First-principles data

| Crystal | Functional | Remark | WF_eff [eV] |
|---|---|---|---|
| ZrO2/largely disordered BeRh interface, interfacial oxygen 4.5 nm⁻² | DFT (r2SCAN) | a learned potential made the glass; this method failed its lab check | 4.312 |
| Al2O3/CuSc interface | DFT (r2SCAN) | a learned potential made the glass; this method failed a lab check: effective work function on HfO₂ | 3.402 |
| Al2O3/crystalline AgMg interface | DFT (r2SCAN) | a learned potential made the glass; this method failed its lab check | 3.269 |
| ZrO2/Hf3V interface | DFT (r2SCAN) | a learned potential made the glass; this method failed a lab check: effective work function on HfO₂ | 3.736 |